Simulation summary

NiCu, (001) film, about 12 Å thick, with Ag for the outermost Cu
functional: mBEEF
remark: doubtful
workfunction: 4.72 eV

Al2Ga2Rh3 (R-3m), Sn-for-Al substitution (Sn(Al)), substituted fraction x = 1/8
functional: DFT-HSE06
density of states N(E) averaged over approximately E_F ± 0.4 eV: 0.330 states/eV per atom

GaPdRhMg (F-43m), neutral Rh-site vacancy (V(Rh)), 32-atom simulation cell
functional: DFT-r2SCAN
average displacement of first-nearest-neighbor atoms away from the defect site: -0.056 angstrom
maximum atomic displacement in the host lattice: 0.135 angstrom

Ga3PdCa3Ge2 (P-62m), (10-10) surface plane, 6.0-Å-thick slab
functional: DFT-PBEsol
E_surf: 1.10 J/m²

3C-AlN, Zr-for-Al substitution (Zr(Al)), substituted fraction x = 1/27
functional: optB88-vdW
calculated max. energy gap near E_F: 3.315 eV
calculated E_gap (HOMO-LUMO): 0.000 eV
experiment: undoped AlN (zincblende, F-43m): band gap 5.4 eV (298 K)

GaO (Immm), (010) surface plane, 6.0-Å-thick slab
functional: DFT-PBEsol
calculated direct band gap: 2.070 eV

Ir3Fe (P4/mmm), W-for-Fe substitution (W(Fe)), substituted fraction x = 1/8
functional: PBEsol+DMFT
largest paramagnetic-state d-shell local moment at long times: 1.486 μ_B
maximum equal-time d-shell moment: 2.275 μ_B

AgMgF4 (P2_1/c), neutral H interstitial defect (H(i)), 24-atom supercell, elemental reference states
functional: DFT-PBEsol
ΔE_f: -1.65 eV